{"compound": "amorphous Ga-Zn oxide (Ga:Zn = 2:1)", "system": "Zn atom (bonded to 4 O; 4.00 Å from the defect) (the lower in coupling of 2 such) at an O vacancy (charge 0; the missing O was bonded to 3 Ga; nearest metals Ga at 1.4 Å, Ga at 1.6 Å, Ga at 2.3 Å, Ga at 3.4 Å and Zn at 3.4 Å)", "method": "HSE06 on r²SCAN geometries", "remark": "such values missed their lab check; a learned potential made the glass", "zinc-67 quadrupolar coupling C_Q [MHz]": -30.1}
{"compound": "P at the Σ5 CSL twist boundary on the (001) plane of fcc Rh", "system": "interstitial dopant, areal concentration 1.38×10¹⁸ m⁻²", "method": "LAK + Landauer transport", "remark": "the same calculation in r2SCAN missed its lab check on pure metals' clean boundaries; the solute changed the boundary's structure; the functionals differ widely on the added resistance; may not be converged", "ΔRA relative to the clean boundary [fΩ m²]": 0.032, "AR [fΩ m²]": 0.407, "mean reflection coefficient for electrons [%]": 49.4, "G/A (Landauer) [×10¹⁵ S/m²]": 1.213}
{"compound": "amorphous indium-gallium oxide (1:1 In:Ga)", "system": "O atom (of a hydroxyl; neighbours In at 2.18 Å (which has 6 O), In at 2.19 Å (6 O); H at 0.981 Å; 0.98 Å from the defect) at interstitial H (charge +1; as a hydroxyl; nearest metals In at 2.7 Å, In at 2.7 Å, In at 2.7 Å, Ga at 3.0 Å and In at 3.3 Å)", "method": "r²SCAN with half a core hole", "remark": "such values missed their lab check; a learned potential made the glass", "chemical shift of the O K absorption edge onset vs. the same atom with the defect absent [eV]": 1.78, "O K-edge XANES centroid shift (same atom, with defect minus without) [eV]": 1.54}
{"compound": "Si2N2O", "space_group": "Cmc21", "system": "C on N's site next to C on N's site, charge +2, C1 symmetry, local vibrational mode: the highest of 2, shared by the defect's C and C", "method": "DFT (r2SCAN)", "remark": "its lab check passed, but had no case like this; the structure may be metastable in r2SCAN; may lie within the host's longitudinal optical band", "vibrational frequency in the harmonic approximation [cm⁻¹]": 1278, "ω_harm (both defect ¹²C → ¹³C) [cm⁻¹]": 1232, "harmonic frequency with one ²⁸Si atom 1.75 Å from the defect's C replaced by ³⁰Si [cm⁻¹]": 1276}
{"compound": "gas-phase dissociative electron attachment e⁻ + SiMe3(SMe) → SiMe2(SMe)⁻ + CH3", "method": "ωB97M-V//ωB97X-D3(BJ)", "remark": "not checked against measurements", "thermochemical threshold at 0 K [eV]": 2.56}
{"compound": "amorphous Si3N4, surface groups: 4.3 NH2/nm² + 4.3 NH/nm²", "system": "inhibitor layer of trichloro(propyl)silane (bound by Si(nPr)Cl3 + H* → SiC3H7Cl2* + HCl), lateral cell area 1.16 nm², 0.9 molecules per square nanometre", "method": "r²SCAN+rVV10", "remark": "one patch of a glass that a learned potential made; sensitive to the site; the slab has a lower form", "fraction of the surface shadowed by the molecules' van der Waals spheres": 0.37, "diameter of the widest gap between adsorbed molecules [Å]": 6.7, "⟨z_top⟩ of the adsorbed molecules relative to the surface [Å]": 3.8}
{"compound": "Heusler MgNi2In", "space_group": "Fm-3m, #225", "method": "DFT (PBEsol)", "remark": "not checked against measurements", "Fermi surface area (both spin channels included) [Å⁻²]": 40.9, "Fermi velocity averaged over the Fermi surface [×10⁵ m/s]": 6.68, "g(E_F), electronic density of states per atom at the Fermi level [states/(eV atom)]": 0.559}
{"compound": "stepped 4H-SiC(000-1) surface with bilayer steps, H-terminated except at the reaction site", "system": "reaction PH3(g) → PH2* + H* (dissociative adsorption; PH2 goes to the Si atom and H to the C atom) at an atom of a step's edge and a top atom bonded to it (bare Si and bare C), surface supercell of 2.62 nm²", "method": "r²SCAN+rVV10", "P-Si bond length of the newly formed bond in the product [Å]": 2.30, "H-C bond length of the newly formed bond in the product [Å]": 1.10}
{"compound": "ruthenium metal (Ru)", "space_group": "P6_3/mmc, #194", "system": "free-standing 1.41 nm thick (10-10) film, atomic layers: 12, termination: Ru (both surfaces), as-cut outer layer spacing: 0.78 Å", "method": "PBEsol on rescaled r²SCAN geometries", "remark": "this method missed its lab check on elements' work functions", "work function [eV]": 4.90}
{"compound": "diamond-cubic Ge", "space_group": "Fd-3m", "system": "Cu on Ge's site, net spin 2 μB at charge -1 and 1 μB at charge -2", "method": "HISS", "remark": "the spin is unsure; other motions may carry the capture; such barriers missed their lab check, and real ones can be far lower", "Marcus barrier for hole capture in charge state -2 [eV]": 0.39}
{"compound": "baddeleyite (zirconium oxide)", "system": "Na replacing Zr (Na_{Zr}), μ_i = μ_i(pure element) for every species", "method": "hybrid DFT (HSE06)", "remark": "a hybrid suits this metal reservoir poorly; not checked against measurements", "defect formation energy E^f for a mid-gap Fermi level [eV]": 8.04, "stable charge state q at midgap E_F [e]": -3, "formation energy in the +1 charge state with the Fermi level at the valence band maximum [eV]": 10.35, "formation energy in the 0 charge state with the Fermi level at the valence band maximum [eV]": 11.17, "formation energy in the -1 charge state with the Fermi level at the valence band maximum [eV]": 12.74, "formation energy in the -3 charge state with the Fermi level at the valence band maximum [eV]": 15.94}
{"compound": "Mo in place of one Si atom 0.6 Å below the Si-terminated hexagonal MoSi2(10-11) surface", "method": "r²SCAN+rVV10 on rescaled rev-vdW-DF2 geometries", "remark": "the same calculation in rev-vdW-DF2 missed its lab check on pure metals", "E_sub (Mo replacing Si, solid Mo and Si as references) [eV]": 1.69, "ΔE_seg (this site minus the equivalent site at 4.5 Å depth) [eV]": -0.75}
{"compound": "N2 adsorbate on the clean (0001) surface of cobalt", "system": "molecular adsorbate, areal density 1.19 nm⁻²", "method": "vdW-DF2", "shortest bond from adsorbate N to surface Co [Å]": 1.89}
{"compound": "amorphous TiO2 film surface with an areal OH density of 4.1/nm²", "system": "reaction [C4H9S]* + HfCl4 → Cl* + [C4H9S]HfCl3 at a full inhibitor layer of butanethiol (bound by BuSH + OH* → C4H9S* + H2O; 2.7 per nm²), supercell area 1.46 nm², p_gas = 10 Pa", "method": "transition-state theory on ωB97M-V//r²SCAN+rVV10", "remark": "not checked against measurements; in the adsorbed product the ligand only bridges to the surface; no saddle was found; one patch of a glass that a learned potential made; the product can fall back, so it assumes a further step that takes 1 s; the products lie above the transition state; with estimated vibrations", "lg(r_net / s⁻¹) per site, competing pathways excluded, T = 150 °C": -9.2, "lg(r_net / s⁻¹) per site, competing pathways excluded, T = 250 °C": -6.5, "lg(r_net / s⁻¹) per site, competing pathways excluded, T = 350 °C": -2.3}
{"compound": "atomic H adsorbed on GaN(0001), with H on three in four of the top Ga atoms", "system": "adsorbate surface density 0.95 × 10¹⁸ m⁻²", "method": "rev-vdW-DF2//r²SCAN+rVV10", "remark": "not checked against measurements; the slab has an unscreened polarization field; at best metastable, as a reacted form is lower in r2SCAN+rVV10; a bond of the surface opens", "E_ad (negative values indicate attraction to the surface) [eV]": -1.23, "energy of adsorption from half an isolated H2 molecule [eV]": 1.20}
{"compound": "amorphous SiO2 with 4.1 OH per nm²", "system": "MoOF4 adsorbed on a full inhibitor layer of bis(dimethylamino)dimethylsilane (bound by SiMe2(NMe2)2 + H* → SiC4H12N* + C2H7N; 2.1 per nm²), 1.45 nm² cell", "method": "transition-state theory on optB88-vdW//r²SCAN+rVV10", "remark": "not checked against measurements; one patch of a glass that a learned potential made; the slab has a lower form; with estimated vibrations", "Arrhenius activation energy of molecular desorption at 400 °C [eV]": 1.04, "common logarithm of k_des in s⁻¹ for the molecularly adsorbed species leaving intact at 250 °C": 8.0, "common logarithm of k_des in s⁻¹ for the molecularly adsorbed species leaving intact at 400 °C": 10.3, "common logarithm of k_des in s⁻¹ for the molecularly adsorbed species leaving intact at 550 °C": 11.7}
{"compound": "amorphous indium-zinc oxide (2:1 In:Zn)", "system": "O atom (bonded to 4 In; 2.95 Å from the defect) at an O vacancy (charge 0; the missing O was bonded to 3 In; nearest metals In at 1.4 Å, In at 2.1 Å, In at 2.4 Å, In at 3.3 Å and In at 3.3 Å)", "method": "DFT (r2SCAN)", "remark": "such values missed their lab check; a learned potential made the glass", "¹⁷O quadrupole coupling C_Q (eQV_zz/h) [MHz]": -2.32, "quadrupolar asymmetry": 0.30}
{"compound": "amorphous phase of InGaZnO4 (270 K/ps quench)", "system": "Ga atom (neighbours O at 1.91, 1.93, 2.05, 2.10 and 2.12 Å; H at 1.76 Å; nearest metal Ga at 2.99 Å; 1.76 Å from the defect) at an O vacancy holding one H (charge -1; as H on metal; the missing O was bonded to 2 In and 1 Ga; nearest metals Zn at 1.5 Å, In at 1.9 Å, Zn at 2.1 Å, Zn at 2.6 Å and Ga at 3.0 Å)", "method": "HSE06 ΔSCF on r²SCAN geometries", "remark": "not checked against measurements; a learned potential made the glass; metals trap two of the electrons, and in HSE06 such forms are almost never as stable as charge +1; includes a lasting rearrangement of the glass; without the cell's charged background, about 0.2 eV higher per unit of positive charge", "Ga 2p core-level binding energy shift relative to the Ga average in the defect-free film [eV]": 0.01}
{"compound": "SiGe oxide etching by aqueous HF plus H3O⁺ (cluster Ge(OH)3-OSi(OH)3, Ge-O bond broken)", "system": "3 more waters included explicitly, 1 mol dm⁻³ etchant with its components already associated, proceeds associatively", "method": "PBE0-D3(BJ)/SMD//B3LYP-D4", "remark": "this method missed its lab check; the change with temperature is unreliable", "log₁₀(k_TST/s⁻¹) per bond (80 °C, [preassociated etchant] = 1 M)": 6.3}
{"compound": "amorphous HfO2 film surface with an areal OH density of 6.7/nm²", "system": "reaction [C11H19O2]* + HfCl4 → Cl* + [C11H19O2]HfCl3* at a full inhibitor layer of 2,2,6,6-tetramethyl-3,5-heptanedione (enol) (bound by Hthd + OH* → C11H19O2* + H2O; 1.7 per nm²), supercell area 1.19 nm², p_gas = 10 Pa", "method": "transition-state theory on rev-vdW-DF2//r²SCAN+rVV10", "remark": "not checked against measurements; an unconfirmed saddle; one patch of a glass that a learned potential made; with estimated vibrations", "Arrhenius activation energy referenced to the adsorbed state at 250 °C [eV]": 0.49, "log10 of the surface reaction rate constant relative to the adsorbed state, k in s⁻¹, T = 250 °C": 6.6, "log10 of the site-normalized forward reaction rate in s⁻¹ at 250 °C, treating the reaction as irreversible": -3.5}
{"compound": "gaseous AlH2(NMe3)", "system": "name: dihydrido(trimethylamine)aluminium", "method": "ωB97M-V//ωB97X-D3(BJ)", "Al(3p) character of the attached electron's orbital at the anion's equilibrium geometry [%]": 63, "Al(3s) character of the attached electron's orbital at the anion's equilibrium geometry [%]": 25, "H(1s) character of the attached electron's orbital at the anion's equilibrium geometry [%]": 9, "√⟨r²⟩ of the excess-electron orbital at the anion's equilibrium structure [Å]": 2.2}
{"compound": "Si-N cleavage reaction in the SiN_x wet etch by aqueous H3PO4 (model cluster Si(NH2)F2-NH2)", "system": "plus 3 explicit H2O, etchant conc. 1 M, proceeding associatively", "method": "ωB97M-V/SMD//B3LYP-D4", "remark": "this method missed its lab check; ωB97M-V's Si-N barriers are far below those from measured etch rates", "maximum Gibbs energy rise from the reactants or any minimum to a later transition state at 25 °C [kJ mol⁻¹]": 54.6, "log10 k (Eyring, per bond, k in s⁻¹, 25 °C, 1 M etchant)": 3.2}
{"compound": "gaseous RhCl(CO)2", "method": "ωB97X-D3(BJ)", "μ [D]": 3.40}
{"compound": "gaseous RuH2(CO)4", "system": "name: tetracarbonyldihydridoruthenium", "method": "r²SCAN-D4//ωB97X-D3(BJ)", "remark": "not checked against measurements", "ionization energy without geometry relaxation [eV]": 9.91, "adiabatic IE with rearrangement upon ionization [eV]": 8.31, "adiabatic electron affinity EA_ad [eV]": 0.61, "vertical photodetachment energy of the anion [eV]": 1.69}
{"compound": "alpha-stannous oxide", "space_group": "P4/nmm, #129", "system": "Rh replacing Sn (Rh_{Sn})", "method": "DD-RSH-CAM", "remark": "this method missed its lab check", "most positive thermodynamically stable charge state [e]": 0.00, "minimum stable charge q_min [e]": -1}
{"compound": "pristine W(110)", "system": "reaction HfCpCl3 → C5H4Cl3Hf* + H* (by C-H scission; HfCpCl3 = trichloro(cyclopentadienyl)hafnium) at a full inhibitor layer of acetylacetone (enol) (bound by Hacac → C5H7O2* + ½ H2; 2.7 per nm²), supercell area 1.48 nm², p_gas = 10 Pa", "method": "transition-state theory on rev-vdW-DF2//r²SCAN+rVV10", "remark": "not checked against measurements; assumes that the H is carried off; with estimated vibrations", "lg(r_net / s⁻¹) per site, competing pathways excluded, T = 150 °C": -33.0, "lg(r_net / s⁻¹) per site, competing pathways excluded, T = 250 °C": -27.0, "lg(r_net / s⁻¹) per site, competing pathways excluded, T = 350 °C": -22.9}
{"compound": "H-terminated Si(111) (one H per top Si atom) with 7.8 H per nm² replaced by F", "system": "cell area 1.15 nm²", "method": "r²SCAN+rVV10", "remark": "from a provisional projection", "initial-state average ICOHP of the back bonds to Si left unbroken, for surface Si that gains 1 added F neighbours [eV]": -5.55, "mean ICOHP of remaining silicon–silicon back bonds after the modification at surface Si attached to 1 added F [eV]": -5.70}
{"compound": "an adlayer of C6H6 on N/Ti-terminated TiN(100)", "system": "1.34 nm² cell", "method": "rev-vdW-DF2", "remark": "not checked against measurements", "integral adsorption energy per adsorbate at 0.7 nm⁻² (negative if bound) [eV]": -0.65, "integral adsorption energy per adsorbate at 1.5 nm⁻² (negative if bound) [eV]": -0.66, "integral adsorption energy per adsorbate at 2.2 nm⁻² (negative if bound) [eV]": -0.66, "integral adsorption energy per adsorbate at 3.0 nm⁻² (negative if bound) [eV]": -0.62, "integral adsorption energy per adsorbate at 4.5 nm⁻² (negative if bound) [eV]": -0.48}
{"compound": "cyclo[C(CH2CH3)CH2CH2CHCHCH] adsorbed on Mo(321)", "method": "rev-vdW-DF2", "ZPE change on adsorption [eV]": -0.08, "total net Bader charge summed over the adsorbate atoms [e]": -0.87, "adsorbate-induced work function change, one adsorbate per 1.11 nm² [eV]": -0.73, "highest harmonic vibrational frequency of the adsorbate [cm⁻¹]": 3095}
{"compound": "Mg and Hf co-doped wurtzite GaN (16.7% and 16.7% of cation sites, respectively)", "system": "fully relaxed Ga32Mg8Hf8N48 supercell, one special quasi-random structure", "method": "r²SCAN+rVV10", "remark": "this method missed its lab check", "ordinary component of the high-frequency dielectric tensor, E ⊥ c": 5.57, "high-frequency relative permittivity ε_∞ along c": 5.76}
{"compound": "amorphous phase of In-Ga-Zn-O with 2:1:1 cation stoichiometry", "system": "O atom (bonded to 1 In, 1 Ga and 1 Zn; to 2 In, 1 Ga and 1 Zn without the defect; 3.18 Å from the defect) at an O vacancy holding one H (charge +1; as H on metal; the missing O was bonded to 3 In and 1 Zn; nearest metals Zn at 1.9 Å, In at 2.2 Å, In at 2.4 Å, In at 2.6 Å and In at 3.5 Å)", "method": "LAK on r²SCAN geometries", "remark": "such values missed their lab check; a learned potential made the glass", "¹⁷O quadrupole coupling C_Q (eQV_zz/h) [MHz]": 3.91}
{"compound": "(111)-oriented CoSi2 with a bare surface ending in the atomic planes Si, Co, Si", "system": "C atom (bonded to 3 F and C) of intact adsorbed CF3COOH, adsorbed at a surface density of 0.91 × 10¹⁴ per cm²", "method": "r²SCAN ΔSCF on r²SCAN+rVV10 geometries", "remark": "not checked against measurements; at best metastable, as a reacted form is lower", "C 1s XPS chemical shift vs. C bonded to 3 F and C in CF3COOH vapor with the adsorbate-free substrate's work function added [eV]": -1.92, "initial-state component of the C 1s binding-energy shift with respect to C bonded to 3 F and another C in the free CF3COOH molecule (vacuum-referenced by adding the adsorbate-free surface's work function) [eV]": 0.30, "core-hole screening contribution to the C 1s XPS shift from C coordinated to 3 F and C in CF3COOH vapor with the pre-adsorption surface work function added [eV]": -2.22}